3C-SiC, Zn_Si, 3C polytype, charge 0, spin 1, about C3v symmetry, nucleus: Si with 4 C at 1.87 to 1.90 Å, 1.87 Å from the atom with the most spin, mean of 6 alike by r2SCAN on HSE06 geometries -> site spin magnetisation (Voronoi-cell integration) 0.007 electrons
Mg3CdTe4 in P-43m, interstitial As, an ordered alloy by r2SCAN+rVV10 with HSE06 band edges (remark: a lower state may be missing; spin-orbit coupling matters here, and is left out; a charge may not be stable; the host's gap may be too narrow) -> (1+/0) defect level above the top of the valence band 1.38 eV, (1+/0) defect level below the bottom of the conduction band 1.37 eV, (0/1−) defect level above the top of the valence band 1.45 eV, (0/1−) defect level below the bottom of the conduction band 1.31 eV
wurtzite GaN with Be on 16.7% of the cation sites and Hf on 16.7% of the cation sites, stress-free, one quasi-random Ga32Be8Hf8N48 cell by DFT (r2SCAN) (remark: not checked against measurements) -> √(C_33^D/ρ) 6.77 km/s
Si2H6 on Me-amd-precovered Ru(0001) (3.1 Me-amd/nm²), 1.59 nm² cell, Me-amd: N,N'-dimethylacetamidinate by RPBE//rev-vdW-DF2 (remark: a rough estimate, and no saddle) -> energy for the molecule to squeeze through the adlayer, with the gas-phase molecule as zero 2.00 eV
bare InP(110), etch step *In + *PH2 + HF(g) → *In-F + PH3(g) (HF turning PH2 into PH3; once the site has reacted with 2 HF), 1.47 nm² cell by RPBE//r2SCAN+rVV10 (remark: not checked against measurements; a better way to the gas may need less; a higher saddle may lie on the way; the saddle covers only a later part of the step) -> effective activation energy E_a,eff (largest rise from any state to any subsequent state, desorption included) 0.59 eV
hexagonal La2O3, Sr_La, charge -1, atom: O with 3 La at 2.33 to 2.41 Å and 1 Sr at 2.44 Å, 2.4 Å from the defect by PBEsol ΔSCF on r2SCAN geometries (remark: such values missed their lab check) -> O 1s binding energy shift with respect to the corresponding site in the pristine bulk -0.27 eV, ΔE_B(O 1s) relative to the perfect-crystal O site average -0.14 eV
PtSSe (Se-Pt-S from the bottom) on GaS bilayer with the GaS layer on AbbA and the PtSSe layer on CaB sites, sites labeled bottom to top, uppercase for anions and lowercase for cations, strained to the same lattice parameter by HSE06-D3(BJ) on r2SCAN+rVV10 geometries (remark: not checked against measurements) -> potential step (top vacuum minus bottom vacuum) -815.3 mV
cubic Y2O3, Si_Y-Al_Y pair, charge 0, spin 1/2, on the Y site with 6 O at a mean 2.28 Å and the Y site with 6 O at a mean 2.28 Å, about C1 symmetry, nucleus: O with 4 Y at 2.22 to 2.30 Å, 4.18 Å from the atom with the most spin by hybrid DFT (HSE06) (remark: this charge is never the stable one) -> isotropic ¹⁷O hyperfine constant A_iso -14.5 MHz, uniaxial hyperfine constant b of the oxygen-17 nucleus (A∥ = a + 2b) -2.63 MHz, site spin magnetisation (Voronoi-cell integration) 0.060 electrons, local s-channel spin population (PAW-sphere projection) 0.002 electrons, PAW-sphere p spin population of the atom 0.010 electrons
clean rutile GeO2 (110) surface, ordered monolayer of the carboxylic acid C11H5F17O2 (R-COOH → RCOO* + H*, R = 1H,1H,2H,2H-perfluorodecyl, H* on a surface anion), molecular coverage 2.24 nm⁻², 2 per periodic cell by rev-vdW-DF2 (remark: this kind of calculation missed its lab check; sensitive to the slab's thickness; such changes were mostly too negative) -> ΔWF upon coating (vacuum-level offset, band bending not included) -1.80 eV
short-circuited TiN(111)/Hf0.5Zr0.5O2(001)/TiN(111) capacitor with a polar Pca2_1 film and N-terminated electrodes, 8 cation planes thick, ordered alloy, rock-salt TiN strained to fit the film, abrupt single-domain model, polarization counted from cubic fluorite, with 1/2 O added for each outermost cation at its top interface, polarized away from the top interface, at the interface that the polarization points away from by r2SCAN+rVV10 (remark: not checked against measurements; an electrode reconstructed) -> interfacial Hf–Ti contact density (Hf in the film, Ti in the electrode) 10.1 per nm², smallest interatomic separation between film-side Hf and electrode-side Ti 3.32 Å, average length of interfacial contacts between Hf atoms of the film and Ti atoms of the electrode 3.62 Å
hydroxylated (010) surface of β-Ga2O3 with OH densities of 5.8 nm⁻² (terminal) and 5.8 nm⁻² (bridging), C atom (in C4H10GaO3; bonded to 2 H, C and Ga; C-C 1.51 Å, C-Ga 1.98 Å) of the adsorbed product of the step O-GaEt2* + O3 → O-GaEt(CH2CH2-OOOH)* (earlier: GaEt3 binds at O-H and loses Et as C2H6), adsorbed at a surface density of 0.73 × 10¹⁴ per cm² by HSE06 ΔSCF on r2SCAN+rVV10 geometries (remark: its lab check passed, but had no case like this; the product may have lower forms) -> C 1s core-level binding energy (CLBE, from the surface's pre-adsorption vacuum level, aligned to one measured peak) 289.16 eV
initially bare rutile SnO2(110), after replacing 7.0 O per nm² by 2 F each, 1.29 nm² cell by r2SCAN+rVV10 (remark: a rebuilt layer, which a real surface needn't reach; sensitive to the slab's thickness) -> HOMO level of the slab's upper half relative to vacuum -10.06 eV, LUMO level of the upper half of the slab relative to vacuum -7.65 eV